Within MACE-MPA-0+D3(BJ) (machine-learned potential), rhombohedral Cd4SnTe5 (#160) (remark: without LO-TO splitting) is found to have an ω_max(Γ) of 161 cm-1.